Computed values

Crystal, Case, Theory, Remark, Result
4H-SiC, "boron-for-carbon substitution complexed with a boron-for-carbon substitution, 4H polytype, charge +1, spin 1/2, on the quasi-cubic site of C and the quasi-cubic site of C, about C1 symmetry, nucleus: Si with 2 C at 1.83 to 1.84 Å and 2 B at 1.97 to 1.98 Å, 1.98 Å from the atom with the most spin", r2SCAN on HSE06 geometries, probably depends on the cell's size, net unpaired spin inside the atomic Voronoi polyhedron 0.001 electrons
gas-phase dissociative electron attachment e⁻ + B(SMe)3 → B(SMe)2⁻ + SMe, -, r2SCAN-D4//ωB97X-D3(BJ), not checked against measurements, thermodynamic threshold (T = 0 K) 3.21 eV